Compound & Symmetry & Functional & Atomic volume [Å³ per atom] \\
\hline
GaAl3Sb3As & Amm2 & PBEsol & 27.6 \\
Co$_{2}$HfSi$_{2}$ & I4/mmm & PBE & 13.5 \\
PdPt5Ge3 & Amm2 & PBE & 15.9 \\
Lu$_{2}$TaNbO$_{8}$ & Immm & r2SCAN & 12.9 \\
In4PAs3 & Cm & PET-MAD-S 1.6 (machine-learned potential) & 27.7 \\
HfTi$_{2}$Nb$_{3}$N$_{6}$ & Pmm2 & r2SCAN & 10.5 \\
MgPbSSe & Cm & PBE & 23.9 \\
HfZrSiGeO$_{8}$ & Pm & r2SCAN+D3(BJ) & 11.0 \\
SrCuP & P6$_{3}$/mmc & PBE & 21.2 \\
Ge3SSeTe & P3m1 & PBEsol & 21.9 \\
HfTiCu2Ge2 & I4mm & PET-OMat-S (machine-learned potential) & 15.5 \\
MnCo$_{3}$ & Pm$\bar{3}$m & PBEsol & 10.2 \\